Formula  System  Functional  Remark  Result
5-layer stack of BN in Ab Bc Ca Ac Cb stacking  stacking order: bottom → top, anions: uppercase  LDA  not checked against measurements  spacing between the facing atomic planes of layers 1 and 2 (from the bottom) 3.227 Å; spacing between the facing atomic planes of layers 2 and 3 (from the bottom) 3.234 Å; spacing between the facing atomic planes of layers 3 and 4 (from the bottom) 3.254 Å; spacing between the facing atomic planes of layers 4 and 5 (from the bottom) 3.223 Å
5-layer stack of WSe2 in AbA BcB CbC BcB AbA stacking  stacking order: bottom → top, anions: uppercase  optB86b-vdW  not checked against measurements  spacing between the facing atomic planes of layers 1 and 2 (from the bottom) 3.198 Å; spacing between the facing atomic planes of layers 2 and 3 (from the bottom) 3.188 Å; spacing between the facing atomic planes of layers 3 and 4 (from the bottom) 3.188 Å; spacing between the facing atomic planes of layers 4 and 5 (from the bottom) 3.198 Å
5-layer stack of WS2 in AbA BcB CaC AcA BaB stacking  stacking order: bottom → top, anions: uppercase  LDA  not checked against measurements  spacing between the facing atomic planes of layers 1 and 2 (from the bottom) 2.938 Å; spacing between the facing atomic planes of layers 2 and 3 (from the bottom) 2.944 Å; spacing between the facing atomic planes of layers 3 and 4 (from the bottom) 2.944 Å; spacing between the facing atomic planes of layers 4 and 5 (from the bottom) 2.938 Å
5-layer stack of MoS2 in AbA BcB CbC BcB CaC stacking  stacking order: bottom → top, anions: uppercase  LDA  not checked against measurements  spacing between the facing atomic planes of layers 1 and 2 (from the bottom) 2.894 Å; spacing between the facing atomic planes of layers 2 and 3 (from the bottom) 2.928 Å; spacing between the facing atomic planes of layers 3 and 4 (from the bottom) 2.929 Å; spacing between the facing atomic planes of layers 4 and 5 (from the bottom) 2.896 Å
1L-WSe₂ on 2L-MoSe₂ (AbA CaC AcA from the bottom)  site order bottom to top, uppercase = anion, coherently strained layers  LDA  not checked against measurements  spacing between the facing atomic planes of layers 1 and 2 (from the bottom) 3.044 Å; spacing between the facing atomic planes of layers 2 and 3 (from the bottom) 3.057 Å
a stack of MoS2, WS2 and MoS2 (bottom to top) in AbA BaB AbA stacking  sites lettered from the bottom, anions in capitals, strained to a common lattice  rev-vdW-DF2  not checked against measurements  spacing between the facing atomic planes of layers 1 and 2 (from the bottom) 3.053 Å; spacing between the facing atomic planes of layers 2 and 3 (from the bottom) 3.053 Å